First-principles data

Formula & Space group & System & Functional & Remark & Log10 of the solubility in C atoms per host atom (100 °C) & Log10 of the solubility in C atoms per host atom (400 °C) & Log10 of the solubility in C atoms per host atom (800 °C) \\
\hline
Pt & Fm-3m & interstitial C, under 1 bar each of CH4 and H2, if no compound forms & DFT-r2SCAN & this method missed its lab check on heats of solution; run without spin, though r2SCAN would give the crystal moments & -29.3 & -13.9 & -6.5 \\
Ti & P63/mmc & interstitial C, under 1 bar each of CH4 and H2, if no compound forms & DFT-r2SCAN & this method missed its lab check on heats of solution; beyond the dilute limit, so only a formal value & 18.7 & 12.7 & 10.1 \\